DFT results

Calculations on Sr2SbSnP (space group P2_1/m, no. 11) with DFT (r2SCAN) yield a V/N of 33.7 Å³ per atom.
Calculations on YGa2Ge2 (space group I4/mmm) with DFT (r2SCAN) yield a V/N of 20.3 Å³ per atom.
Calculations on SbP3O4F4 (space group P1, no. 1) with r²SCAN+D3(BJ) yield a V/N of 15.6 Å³ per atom.
With DFT (PBEsol), we obtain for Ta5Mo3 intermetallic (space group Im-3m, no. 229) a V/N of 16.6 Å³ per atom.
With BEEF-vdW, we obtain for Ga3BP4 (space group R3m, no. 160) (uniaxial [0001] strain of -1%) a V/N of 18.6 Å³ per atom.
With PET-MAD-S 1.6 (machine-learned potential), we obtain for Hf2Al intermetallic (space group P-62m, no. 189) a V/N of 20.6 Å³ per atom.
Calculations on CaZrN2 (calcium zirconium nitride) (space group R-3m, no. 166) with DFT (r2SCAN) yield a V/N of 13.3 Å³ per atom.
Calculations on HfVAl6 intermetallic (space group P4/mmm, no. 123) with r²SCAN-L yield a V/N of 15.6 Å³ per atom.
With DFT (PBEsol), we obtain for CaPdAl6 intermetallic (space group P4/mmm, no. 123) a V/N of 19.1 Å³ per atom.
With HISS, we obtain for Ti6WO12 (titanium tungsten oxide) (space group R-3, no. 148) a V/N of 10.5 Å³ per atom.
Calculations on Sc3Cu2Sn3 intermetallic (space group P-62m, no. 189) with GAM yield a V/N of 20.3 Å³ per atom.
Calculations on BeMg3S4 (beryllium magnesium sulfide) (space group P-43m, no. 215) with PET-OMat-S+D3(BJ) (machine-learned potential) yield a V/N of 19.9 Å³ per atom.